Simulation summary

formula; symmetry; case; theory; remark; result
CdZnS₂; P4̄m2, #115; Ni(Zn), growth conditions most conducive to defect formation; r²SCAN with HSE06 band edges; -; defect formation energy at mid-gap 0.45 eV
HgCd2S3; Cmc21; (100) surface, ending in CdS over CdS, from the bulk band edges; HSE06; -; conduction band minimum below the vacuum level 4.9 eV
Pb₂ZrTiO₆; R3m, #160; Sn(Ti), growth conditions most conducive to defect formation; r²SCAN with HSE06 band edges; -; "formation energy E_f of the defect with charge +2 for a Fermi level at the top of the valence band 0.91 eV; formation energy E_f of the defect with charge +1 for a Fermi level at the top of the valence band -0.09 eV; formation energy E_f of the defect with charge 0 for a Fermi level at the top of the valence band 0.11 eV"
Sc₂S₃; P1̄, #2; Liᵢ; r²SCAN with HSE06 band edges; -; "(+1/0) donor level above the valence band 2.19 eV; (+1/0) donor level below the conduction band 0.04 eV"
BiS₂; C2/m, #12; F(S), 4i site at (0.16, 0, 0.84); DD-RSH-CAM; -; "(+1/−1) transition level above the valence band 1.51 eV; (+1/−1) transition level below the conduction band 0.15 eV"
bixbyite In₂O₃; Ia3̄, #206; N(O)-Ti(In) pair; PBE0; N_O–Ti_In(+5) may not be converged; (+5/+3) transition level above the valence band 0.85 eV
Hf₂TiPd₄As₄; Pm, #6; (101̄) slab, terminated by a half-occupied layer of As over Pd; r²SCAN; -; work function Φ 4.7 eV
Sb₈Se₉S₃; P1̄, #2; (001) slab, terminated by 2 Se over 2 Sb and 2 Se, from the bulk band edges; r²SCAN+rVV10; -; valence band maximum below the vacuum level 5.3 eV